| Crystal | Space group | Functional | Remark | Excess enthalpy over a mechanical mixture of Immm CaAu<sub>5</sub>Ga<sub>2</sub> and Immm CaAu<sub>5</sub>Ge<sub>2</sub> [meV per atom] |
|---|---|---|---|---|
| CaAu<sub>5</sub>GaGe | Imm2 | HSEsol | doubtful: it includes the strain energy of another functional's geometry | -0.284 |